Compound & Symmetry & Functional & Remark & Result \\
\hline
LiScTe2 & P-3m1 & DFT-PBEsol & - & C13 18.71 GPa; C33 62.81 GPa; C44 28.04 GPa; Voigt-Reuss-Hill Poisson ratio ν_VRH 0.215; longitudinal sound speed in the polycrystalline material 3.811 km/s; transverse elastic wave velocity in the polycrystal 2.296 km/s \\
Al3Ga3P4As2 & P3m1 & DFT-PBEsol & - & C13 40.48 GPa; C33 161.0 GPa; C44 40.69 GPa; Voigt-Reuss-Hill Poisson ratio ν_VRH 0.258; HV (empirical estimate) 7.002 GPa; longitudinal sound speed in the polycrystalline material 6.201 km/s \\
MgY2Cd & P4mm & DFT-PBEsol & - & C13 36.80 GPa; C33 75.56 GPa; C44 40.77 GPa; polarization-averaged intraband plasma energy 4.062 eV; basal-plane Drude plasma energy ħω_p 4.421 eV; Drude plasma energy ħω_p along the c axis 3.228 eV \\
EuRhGa & P4/nmm, #129 & DFT-HSE06 & - & C13 20.95 GPa; C33 47.94 GPa; C44 20.55 GPa; highest spin magnetic moment among all atomic sites 6.984 Bohr magnetons; Voigt-Reuss-Hill Poisson ratio ν_VRH 0.228; longitudinal sound speed in the polycrystalline material 3.276 km/s \\
CsY2TlS4 & P-6m2, #187 & DFT-PBEsol & - & C13 29.62 GPa; C33 91.02 GPa; C44 26.04 GPa; Voigt-Reuss-Hill Poisson ratio ν_VRH 0.265; longitudinal sound speed in the polycrystalline material 4.086 km/s; transverse elastic wave velocity in the polycrystal 2.312 km/s \\
In3Ga2Al2As7 & I-4m2, #119 & HISS & - & C13 53.64 GPa; C33 112.0 GPa; C44 53.06 GPa; Voigt-Reuss-Hill Poisson ratio ν_VRH 0.260; HV (empirical estimate) 6.304 GPa; longitudinal sound speed in the polycrystalline material 5.022 km/s \\
NaIrF6 & R-3, #148 & DFT-PBEsol & doubtful: it relaxed to a cell whose proportions differ from the given one's by over 8% & C13 5.06 GPa; C33 16.24 GPa; C44 9.90 GPa; highest spin magnetic moment among all atomic sites 0.994 Bohr magnetons; transverse elastic wave velocity in the polycrystal 1.139 km/s \\
Mg2CdZnO4 & R3m, #160 & DFT-PBEsol & - & C13 97.92 GPa; C33 300.9 GPa; C44 68.33 GPa; Voigt-Reuss-Hill Poisson ratio ν_VRH 0.291; longitudinal sound speed in the polycrystalline material 6.702 km/s; transverse elastic wave velocity in the polycrystal 3.640 km/s \\
Pd2PtCu & P4/mmm, #123 & DFT-PBEsol & - & C13 190.9 GPa; C33 240.6 GPa; C44 95.12 GPa; Voigt-Reuss-Hill Poisson ratio ν_VRH 0.366; longitudinal sound speed in the polycrystalline material 4.604 km/s; transverse elastic wave velocity in the polycrystal 2.118 km/s \\
YPt2Cu & I4/mmm, #139 & DFT-PBEsol & - & C13 134.7 GPa; C33 231.1 GPa; C44 64.75 GPa; polarization-averaged intraband plasma energy 4.934 eV; basal-plane Drude plasma energy ħω_p 4.964 eV; Drude plasma energy ħω_p along the c axis 4.872 eV \\
NbNi2Cu & P4/mmm, #123 & DFT-HSE06 & - & C13 167.7 GPa; C33 241.4 GPa; C44 89.77 GPa; Voigt-Reuss-Hill Poisson ratio ν_VRH 0.385; longitudinal sound speed in the polycrystalline material 5.264 km/s; transverse elastic wave velocity in the polycrystal 2.277 km/s \\
CdHgZn2S4 & P-42m, #111 & DFT-PBEsol & - & C13 60.40 GPa; C33 91.54 GPa; C44 33.71 GPa; Voigt-Reuss-Hill Poisson ratio ν_VRH 0.345; longitudinal sound speed in the polycrystalline material 4.318 km/s; transverse elastic wave velocity in the polycrystal 2.098 km/s \\
LuZnAsO & R-3m, #166 & DFT-PBEsol & - & C13 57.48 GPa; C33 190.0 GPa; C44 51.04 GPa; Voigt-Reuss-Hill Poisson ratio ν_VRH 0.273; longitudinal sound speed in the polycrystalline material 4.576 km/s; transverse elastic wave velocity in the polycrystal 2.556 km/s \\
Ca2ZnO3 & P-3m1, #164 & DFT-PBEsol & - & C13 80.25 GPa; C33 230.7 GPa; C44 56.85 GPa; Voigt-Reuss-Hill Poisson ratio ν_VRH 0.345; longitudinal sound speed in the polycrystalline material 6.628 km/s; transverse elastic wave velocity in the polycrystal 3.221 km/s \\
RbNaZn2As2 & P-3m1 & DFT-PBEsol & - & C13 12.15 GPa; C33 36.15 GPa; C44 16.01 GPa; Voigt-Reuss-Hill Poisson ratio ν_VRH 0.221; longitudinal sound speed in the polycrystalline material 3.965 km/s; transverse elastic wave velocity in the polycrystal 2.373 km/s \\
AgAlSiS4 & I-4 & DFT-PBEsol & - & C13 39.19 GPa; C33 62.70 GPa; C44 28.23 GPa; Voigt-Reuss-Hill Poisson ratio ν_VRH 0.300; longitudinal sound speed in the polycrystalline material 4.620 km/s; transverse elastic wave velocity in the polycrystal 2.471 km/s \\
HfPt2S4Se2 & P-3m1, #164 & rVV10 & - & C13 23.05 GPa; C33 35.73 GPa; C44 15.63 GPa; Voigt-Reuss-Hill Poisson ratio ν_VRH 0.249 \\
Zr2VAl3 & R-3m, #166 & DFT-PBEsol & - & C13 75.78 GPa; C33 245.0 GPa; C44 89.73 GPa; highest spin magnetic moment among all atomic sites 0.150 Bohr magnetons; Voigt-Reuss-Hill Poisson ratio ν_VRH 0.228; longitudinal sound speed in the polycrystalline material 6.900 km/s \\
Mg2CdHgTe4 & I-4, #82 & DFT-PBEsol & - & C13 33.56 GPa; C33 49.45 GPa; C44 17.80 GPa; Voigt-Reuss-Hill Poisson ratio ν_VRH 0.352; longitudinal sound speed in the polycrystalline material 3.215 km/s; transverse elastic wave velocity in the polycrystal 1.534 km/s \\
MgGa2GeN4 & I-42m, #121 & DFT-PBEsol & - & C13 142.9 GPa; C33 229.1 GPa; C44 143.1 GPa; Voigt-Reuss-Hill Poisson ratio ν_VRH 0.271; longitudinal sound speed in the polycrystalline material 7.543 km/s; transverse elastic wave velocity in the polycrystal 4.226 km/s \\
Li2SrTiO4 & I-42m & BEEF-vdW & - & C13 46.23 GPa; C33 87.39 GPa; C44 32.88 GPa; Voigt-Reuss-Hill Poisson ratio ν_VRH 0.293; longitudinal sound speed in the polycrystalline material 5.896 km/s; transverse elastic wave velocity in the polycrystal 3.189 km/s \\
SrMg2Pt & R3m & DFT-PBEsol & - & C13 23.55 GPa; C33 47.54 GPa; C44 15.01 GPa; polarization-averaged intraband plasma energy 4.890 eV; basal-plane Drude plasma energy ħω_p 5.312 eV; Drude plasma energy ħω_p along the c axis 3.912 eV \\
CdHgZnS3 & P3m1, #156 & DFT-PBEsol & - & C13 47.80 GPa; C33 115.4 GPa; C44 17.47 GPa; Voigt-Reuss-Hill Poisson ratio ν_VRH 0.361; longitudinal sound speed in the polycrystalline material 4.000 km/s; transverse elastic wave velocity in the polycrystal 1.865 km/s \\
CaAgSeI & R-3m, #166 & rVV10 & - & C13 16.73 GPa; C33 38.60 GPa; C44 9.39 GPa; Voigt-Reuss-Hill Poisson ratio ν_VRH 0.310 \\
BaMgCu2 & R3m, #160 & DFT-HSE06 & - & C13 21.38 GPa; C33 36.76 GPa; C44 8.51 GPa; Voigt-Reuss-Hill Poisson ratio ν_VRH 0.335; longitudinal sound speed in the polycrystalline material 3.222 km/s; transverse elastic wave velocity in the polycrystal 1.604 km/s \\
aluminium thiophosphate (AlPS4) & I-4, #82 & DFT (LDA) & - & C13 33.17 GPa; C33 51.89 GPa; C44 35.81 GPa; Voigt-Reuss-Hill Poisson ratio ν_VRH 0.254; longitudinal sound speed in the polycrystalline material 4.849 km/s; transverse elastic wave velocity in the polycrystal 2.787 km/s \\
KBa2TlI6 & R3, #146 & DFT-PBEsol & - & C13 11.06 GPa; C33 12.52 GPa; C44 3.43 GPa; Voigt-Reuss-Hill Poisson ratio ν_VRH 0.403; longitudinal sound speed in the polycrystalline material 1.968 km/s; transverse elastic wave velocity in the polycrystal 0.794 km/s \\
BaPdNiGa & R3m, #160 & DFT-PBEsol & - & C13 30.34 GPa; C33 90.85 GPa; C44 12.46 GPa; polarization-averaged intraband plasma energy 4.069 eV; basal-plane Drude plasma energy ħω_p 4.719 eV; direction-averaged ρλ 15.48 10⁻¹⁶ Ω m² \\
CaIrCuZn & R3m, #160 & DFT-PBEsol & - & C13 16.43 GPa; C33 94.17 GPa; C44 14.39 GPa; Voigt-Reuss-Hill Poisson ratio ν_VRH 0.303; longitudinal sound speed in the polycrystalline material 3.790 km/s; transverse elastic wave velocity in the polycrystal 2.014 km/s \\
NbRuCo2 & P4/mmm, #123 & DFT-HSE06 & - & C13 185.8 GPa; C33 420.5 GPa; C44 188.6 GPa; Voigt-Reuss-Hill Poisson ratio ν_VRH 0.268; longitudinal sound speed in the polycrystalline material 6.790 km/s; transverse elastic wave velocity in the polycrystal 3.824 km/s \\
Cs3AuI2 & I4/mmm, #139 & DFT-PBEsol & - & C13 2.21 GPa; C33 24.66 GPa; C44 2.14 GPa; Voigt-Reuss-Hill Poisson ratio ν_VRH 0.302; longitudinal sound speed in the polycrystalline material 1.878 km/s; transverse elastic wave velocity in the polycrystal 0.999 km/s \\
BaCd2Sb & P4mm, #99 & DFT-PBEsol & - & C13 23.76 GPa; C33 42.60 GPa; C44 8.51 GPa; polarization-averaged intraband plasma energy 3.276 eV; basal-plane Drude plasma energy ħω_p 3.327 eV; Drude plasma energy ħω_p along the c axis 3.173 eV \\